Computed values

Compound	Case	Theory	Net spin on all the Hf atoms [electrons]	Net spin on all the O atoms [electrons]	Net spin on all the V atoms [electrons]
baddeleyite-type hafnium oxide	vanadium on the Hf site, charge -1, spin 1, about C1 symmetry	PBEsol on HSE06 geometries	0.04	0.12	1.83